At the RPBE at r²SCAN's lattice level, a complex of F incorporated on the C sublattice and B incorporated on the Si sublattice (F_C–B_Si) in 4H-carborundum (P6_3mc, #186) (4H polytype, charge +2, Cs symmetry) shows an interatomic distance d_B–C from the defect B, averaged over 3 adjacent C atoms of 1.629 Å and an interatomic distance d_F–Si from the defect F, averaged over 2 adjacent Si atoms of 1.992 Å.